Simulation summary

HSE06 on r²SCAN geometries gives an O atom (bonded to 3 In and 1 Ga; 3.92 Å from the defect) at an O vacancy holding one H (charge +1; as H on metal; the missing O was bonded to 2 Ga and 1 Zn; nearest metals Ga at 1.8 Å, Zn at 2.0 Å, Ga at 2.8 Å, In at 2.9 Å and In at 3.4 Å) in glassy InGaZnO4 (remark: such values missed their lab check; a learned potential made the glass; includes a lasting rearrangement of the glass) a quadrupole coupling C_Q of ¹⁷O of -2.40 MHz.